DFT results

Compound, Symmetry, System, Functional, Root-mean-square displacement of Al along one axis at 298 K by r2SCAN [Å]
H-phase AlTi2C, -, element: Al, "r2SCAN, harmonic", 0.086
hexagonal AlCu2Ca, "P63/mmc, no. 194", element: Al, "r2SCAN, harmonic", 0.099